Simulation summary

r²SCAN molecular dynamics gives the recoil ejection of O from the surface of α-quartz SiO2(0001) with 9.7 geminal silanols per nm² (one trajectory with 12.93 eV imparted along the outward normal to O lying 1.51 Å below the uppermost atom and held to the surface by 2 O-Si bonds, 1.44 nm² surface cell at 0 K) a kinetic energy of the O along the normal (at 58.15 fs) of 0.72 eV, a kinetic energy of the O along the normal (at 74.65 fs) of 0.65 eV and a kinetic energy of the O along the normal (at 92.65 fs) of 0.65 eV.